Calculated properties

1T-TiTe2 (P-3m1, #164), substitutional Sc on the Ti site, 1 in 9 by vdW-DF-cx -> average DOS within approximately ±0.4 eV of the Fermi level 0.441 states/eV per atom
ZrMoSi (Pnma) by DFT (PBEsol) -> average DOS within approximately ±0.4 eV of the Fermi level 0.472 states/eV per atom